DFT results

In5P2As2Sb in Imm2, +3% (001) biaxial strain, out-of-plane dimension fixed
functional: DFT-LDA
calculated electronic band gap: 0.0 eV

Hf2SnSiO8 in I-4m2
functional: GGA-PBEsol
calculated electronic band gap: 3.5 eV

InGaAl8As10 in Cm
functional: GGA-PBEsol
calculated electronic band gap: 1.1 eV

SiS2-type BeI2
functional: PBE0@PBE
calculated electronic band gap: 5.6 eV